DFT results

compound  system  method  remark  result
amorphous oxide with a metal composition of In:Ga:Zn = 4:2:3  Ga atom (bonded to 5 O; 3.54 Å from the defect) at an O vacancy holding one H (charge -1; as H on metal; the missing O was bonded to 1 In, 1 Ga and 1 Zn; nearest metals Ga at 1.8 Å, Zn at 2.5 Å, In at 2.6 Å, Zn at 3.0 Å and In at 3.5 Å)  r²SCAN  not checked against measurements; a learned potential made the glass; it may ionize in a larger cell; metals trap two of the electrons, and in HSE06 such forms are almost never as stable as charge +1; without the cell's charged background, about 0.2 eV higher per unit of positive charge; with the core hole its sign may differ  initial-state Ga 1s binding-energy shift (relative to its element's mean in the defect-free film) 0.18 eV; initial-state Ga 1s binding-energy shift (relative to the same atom without the defect) -0.09 eV
a-Ga2O3  Ga atom (bonded to 5 O; 3.68 Å from the defect) at an O vacancy (charge +2; the missing O was bonded to 3 Ga; nearest metals Ga at 2.4 Å, Ga at 2.5 Å, Ga at 2.7 Å, Ga at 3.1 Å and Ga at 3.7 Å)  r²SCAN  not checked against measurements; a learned potential made the glass; includes a lasting rearrangement of the glass; without the cell's charged background, about 0.2 eV higher per unit of positive charge; with the core hole its sign may differ  initial-state Ga 1s binding-energy shift (relative to its element's mean in the defect-free film) -0.11 eV; initial-state Ga 1s binding-energy shift (relative to the same atom without the defect) -0.18 eV
amorphous oxide with a metal composition of In:Ga:Zn = 2:1:2  Ga atom (bonded to 5 O; 2.49 Å from the defect) at interstitial H (charge +1; as a hydroxyl; nearest metals Ga at 2.5 Å, Ga at 2.5 Å, Zn at 2.6 Å, In at 2.7 Å and In at 2.7 Å)  r²SCAN  not checked against measurements; a learned potential made the glass; includes a lasting rearrangement of the glass; without the cell's charged background, about 0.2 eV higher per unit of positive charge; with the core hole its sign may differ  initial-state Ga 1s binding-energy shift (relative to its element's mean in the defect-free film) 0.13 eV; initial-state Ga 1s binding-energy shift (relative to the same atom without the defect) 0.19 eV
amorphous indium-gallium oxide (3:1 In:Ga)  Ga atom (bonded to 4 O; to 5 O without the defect; 3.92 Å from the defect) at interstitial H (charge -1; as a hydroxyl; nearest metals Ga at 2.4 Å, In at 2.6 Å, In at 2.7 Å, In at 2.8 Å and In at 2.9 Å)  r²SCAN  not checked against measurements; a learned potential made the glass; metals trap two of the electrons, and in HSE06 such forms are almost never as stable as charge +1; includes a lasting rearrangement of the glass; without the cell's charged background, about 0.2 eV higher per unit of positive charge; with the core hole its sign may differ  initial-state Ga 1s binding-energy shift (relative to its element's mean in the defect-free film) 0.31 eV; initial-state Ga 1s binding-energy shift (relative to the same atom without the defect) 0.16 eV
amorphous oxide with a metal composition of In:Ga:Zn = 1:3:6  Ga atom (bonded to 5 O; 3.97 Å from the defect) at an O vacancy with one H 2.4 Å away (charge -1; as H on metal; the missing O was bonded to 2 In, 1 Ga and 1 Zn; the metals nearest to the vacant site are In at 1.7 Å, Ga at 1.9 Å, Zn at 2.3 Å, In at 2.6 Å and Zn at 3.4 Å)  r²SCAN  not checked against measurements; a learned potential made the glass; it may ionize in a larger cell; metals trap two of the electrons, and in HSE06 such forms are almost never as stable as charge +1; without the cell's charged background, about 0.2 eV higher per unit of positive charge; with the core hole its sign may differ  initial-state Ga 1s binding-energy shift (relative to its element's mean in the defect-free film) -0.21 eV; initial-state Ga 1s binding-energy shift (relative to the same atom without the defect) 0.05 eV
amorphous gallium-zinc oxide (1:5 Ga:Zn)  Ga atom (bonded to 4 O; 3.33 Å from the defect) at an O vacancy (charge +2; the missing O was bonded to 2 Ga and 1 Zn; nearest metals Ga at 2.1 Å, Zn at 2.6 Å, Zn at 3.0 Å, Ga at 3.3 Å and Zn at 3.4 Å)  r²SCAN  not checked against measurements; a learned potential made the glass; without the cell's charged background, about 0.2 eV higher per unit of positive charge; with the core hole its sign may differ  initial-state Ga 1s binding-energy shift (relative to its element's mean in the defect-free film) 0.51 eV; initial-state Ga 1s binding-energy shift (relative to the same atom without the defect) 0.32 eV
amorphous In-Ga oxide (In:Ga = 1:2)  Ga atom (bonded to 5 O; 2.82 Å from the defect) at interstitial H (charge -1; as H on metal; nearest metals Ga at 1.5 Å, In at 2.7 Å, Ga at 2.8 Å, Ga at 3.5 Å and Ga at 3.6 Å)  r²SCAN  not checked against measurements; a learned potential made the glass; usually not the lowest form at this charge; includes a lasting rearrangement of the glass; without the cell's charged background, about 0.2 eV higher per unit of positive charge; with the core hole its sign may differ  initial-state Ga 1s binding-energy shift (relative to its element's mean in the defect-free film) -0.09 eV; initial-state Ga 1s binding-energy shift (relative to the same atom without the defect) 0.24 eV
amorphous oxide with a metal composition of In:Ga:Zn = 2:1:3  Ga atom (neighbours O at 1.81, 1.82, 1.87 and 1.90 Å; nearest metal Zn at 2.80 Å), undefected host, quenched structure no. 5  r²SCAN  not checked against measurements; a learned potential made the glass  initial-state Ga 1s binding-energy shift (relative to its element's mean in the defect-free film) 0.20 eV
amorphous gallium-zinc oxide (5:1 Ga:Zn)  Ga atom (bonded to 4 O; to 5 O without the defect; 3.95 Å from the defect) at an O vacancy (charge 0; the missing O was bonded to 3 Ga and 1 Zn; nearest metals Ga at 1.4 Å, Ga at 1.8 Å, Zn at 2.6 Å, Ga at 2.8 Å and Ga at 3.5 Å)  r²SCAN  not checked against measurements; a learned potential made the glass; includes a lasting rearrangement of the glass; with the core hole its sign may differ  initial-state Ga 1s binding-energy shift (relative to its element's mean in the defect-free film) 0.30 eV; initial-state Ga 1s binding-energy shift (relative to the same atom without the defect) 0.58 eV
amorphous oxide with a metal composition of In:Ga:Zn = 1:3:2  Ga atom (bonded to 5 O; 3.26 Å from the defect) at interstitial H (charge -1; as H on metal; nearest metals Ga at 1.6 Å, Zn at 1.8 Å, Ga at 3.1 Å, In at 3.2 Å and Ga at 3.3 Å)  r²SCAN  not checked against measurements; a learned potential made the glass; usually not the lowest form at this charge; without the cell's charged background, about 0.2 eV higher per unit of positive charge; with the core hole its sign may differ  initial-state Ga 1s binding-energy shift (relative to its element's mean in the defect-free film) -0.12 eV; initial-state Ga 1s binding-energy shift (relative to the same atom without the defect) -0.05 eV
amorphous In-Ga oxide (In:Ga = 1:1)  Ga atom (bonded to 4 O; 3.39 Å from the defect) at an O vacancy (charge +2; the missing O was bonded to 3 In and 1 Ga; nearest metals In at 2.1 Å, Ga at 2.2 Å, In at 2.3 Å, In at 2.6 Å and Ga at 3.4 Å)  r²SCAN  not checked against measurements; a learned potential made the glass; without the cell's charged background, about 0.2 eV higher per unit of positive charge; with the core hole its sign may differ  initial-state Ga 1s binding-energy shift (relative to its element's mean in the defect-free film) 0.20 eV; initial-state Ga 1s binding-energy shift (relative to the same atom without the defect) 0.18 eV
amorphous oxide with a metal composition of In:Ga:Zn = 3:2:1  Ga atom (bonded to 5 O; to 6 O without the defect; 3.54 Å from the defect) at interstitial H (charge -1; as H on metal; nearest metals Zn at 1.8 Å, In at 1.8 Å, In at 2.7 Å, Zn at 3.3 Å and Zn at 3.3 Å)  r²SCAN  not checked against measurements; a learned potential made the glass; usually not the lowest form at this charge; without the cell's charged background, about 0.2 eV higher per unit of positive charge; with the core hole its sign may differ  initial-state Ga 1s binding-energy shift (relative to its element's mean in the defect-free film) -0.01 eV; initial-state Ga 1s binding-energy shift (relative to the same atom without the defect) 0.20 eV
amorphous In-Ga-Zn oxide (In:Ga:Zn = 1:4:1)  Ga atom (with a share of the trapped electrons; neighbours O at 1.85, 1.86 and 1.89 Å; nearest metal In at 2.53 Å; 3.61 Å from the defect) at interstitial H (charge -1; as a hydroxyl; nearest metals Ga at 2.5 Å, Ga at 2.7 Å, In at 2.7 Å, In at 2.7 Å and Zn at 2.8 Å)  r²SCAN  not checked against measurements; a learned potential made the glass; metals trap two of the electrons, and in HSE06 such forms are almost never as stable as charge +1; includes a lasting rearrangement of the glass; without the cell's charged background, about 0.2 eV higher per unit of positive charge; with the core hole its sign may differ  initial-state Ga 1s binding-energy shift (relative to its element's mean in the defect-free film) 0.14 eV; initial-state Ga 1s binding-energy shift (relative to the same atom without the defect) 0.01 eV
amorphous indium-gallium oxide (2:1 In:Ga)  Ga atom (bonded to 4 O; 3.70 Å from the defect) at interstitial H (charge -1; as H on metal; nearest metals In at 1.9 Å, In at 2.3 Å, Ga at 3.0 Å, Ga at 3.1 Å and In at 3.2 Å)  r²SCAN  not checked against measurements; a learned potential made the glass; usually not the lowest form at this charge; without the cell's charged background, about 0.2 eV higher per unit of positive charge; with the core hole its sign may differ  initial-state Ga 1s binding-energy shift (relative to its element's mean in the defect-free film) 0.09 eV; initial-state Ga 1s binding-energy shift (relative to the same atom without the defect) -0.04 eV
amorphous oxide with a metal composition of In:Ga:Zn = 2:3:1  Ga atom (bonded to 4 O and 1 H; to 4 O without the defect; 2.04 Å from the defect) at interstitial H (charge -1; as H on metal; nearest metals Zn at 1.7 Å, Ga at 2.0 Å, In at 2.2 Å, In at 2.3 Å and Zn at 2.9 Å)  r²SCAN  not checked against measurements; a learned potential made the glass; usually not the lowest form at this charge; without the cell's charged background, about 0.2 eV higher per unit of positive charge; with the core hole its sign may differ  initial-state Ga 1s binding-energy shift (relative to its element's mean in the defect-free film) -0.01 eV; initial-state Ga 1s binding-energy shift (relative to the same atom without the defect) 0.08 eV
amorphous indium-gallium oxide (1:5 In:Ga)  Ga atom (bonded to 4 O; to 5 O without the defect; 2.49 Å from the defect) at an O vacancy holding two H (charge +2; as one H on metal and a hydroxyl; the missing O was bonded to 3 Ga; nearest metals Ga at 1.8 Å, Ga at 2.1 Å, Ga at 2.1 Å, Ga at 3.1 Å and Ga at 3.6 Å)  r²SCAN  not checked against measurements; a learned potential made the glass; without the cell's charged background, about 0.2 eV higher per unit of positive charge; with the core hole its sign may differ  initial-state Ga 1s binding-energy shift (relative to its element's mean in the defect-free film) 0.38 eV; initial-state Ga 1s binding-energy shift (relative to the same atom without the defect) 0.65 eV
amorphous Ga-Zn oxide (Ga:Zn = 2:1)  Ga atom (bonded to 5 O; 2.45 Å from the defect) at interstitial H (charge +1; as a hydroxyl; nearest metals Zn at 2.4 Å, Ga at 2.4 Å, Ga at 2.6 Å, Zn at 2.6 Å and Ga at 2.8 Å)  r²SCAN  not checked against measurements; a learned potential made the glass; includes a lasting rearrangement of the glass; without the cell's charged background, about 0.2 eV higher per unit of positive charge; with the core hole its sign may differ  initial-state Ga 1s binding-energy shift (relative to its element's mean in the defect-free film) -0.12 eV; initial-state Ga 1s binding-energy shift (relative to the same atom without the defect) 0.24 eV
amorphous oxide with a metal composition of In:Ga:Zn = 1:1:4  Ga atom (bonded to 4 O; 2.90 Å from the defect) at interstitial H (charge -1; as a hydroxyl; nearest metals Ga at 2.5 Å, Zn at 2.6 Å, Zn at 2.6 Å, Zn at 2.9 Å and Ga at 2.9 Å)  r²SCAN  not checked against measurements; a learned potential made the glass; it may ionize in a larger cell; metals trap two of the electrons, and in HSE06 such forms are almost never as stable as charge +1; without the cell's charged background, about 0.2 eV higher per unit of positive charge; with the core hole its sign may differ  initial-state Ga 1s binding-energy shift (relative to its element's mean in the defect-free film) 0.14 eV; initial-state Ga 1s binding-energy shift (relative to the same atom without the defect) 0.09 eV
amorphous In-Ga-Zn oxide (In:Ga:Zn = 1:2:1)  Ga atom (bonded to 4 O; 3.66 Å from the defect) at an O vacancy holding one H (charge +1; as H on metal; the missing O was bonded to 2 Ga and 1 Zn; nearest metals Ga at 1.6 Å, Zn at 2.6 Å, Ga at 2.7 Å, Ga at 2.9 Å and Ga at 3.1 Å)  r²SCAN  not checked against measurements; a learned potential made the glass; without the cell's charged background, about 0.2 eV higher per unit of positive charge; with the core hole its sign may differ  initial-state Ga 1s binding-energy shift (relative to its element's mean in the defect-free film) 0.18 eV; initial-state Ga 1s binding-energy shift (relative to the same atom without the defect) -0.12 eV
amorphous gallium-zinc oxide (1:1 Ga:Zn)  Ga atom (bonded to 4 O; 3.75 Å from the defect) at an O vacancy holding one H (charge -1; as H on metal; the missing O was bonded to 2 Ga and 1 Zn; nearest metals Ga at 1.8 Å, Ga at 1.8 Å, Zn at 2.4 Å, Zn at 3.0 Å and Zn at 3.3 Å)  r²SCAN  not checked against measurements; a learned potential made the glass; metals trap two of the electrons; without the cell's charged background, about 0.2 eV higher per unit of positive charge; with the core hole its sign may differ  initial-state Ga 1s binding-energy shift (relative to its element's mean in the defect-free film) -0.36 eV; initial-state Ga 1s binding-energy shift (relative to the same atom without the defect) 0.04 eV